DFT results

1. ordered Sr$_{0.5}$Ca$_{0.5}$ZnCl$_4$ (I-4, no. 82), +1.8% [001]/[110] shear strain: PBEsol strain energy 0.311 meV per atom, shear stress 0.234 GPa
2. reidite (ZrSiO4) (I41/a), +2.4% biaxial strain in the (001) plane, other dimensions held: PBEsol strain energy 20.88 meV per atom, mean in-plane stress σ$_∥$ (positive = tensile) 13.52 GPa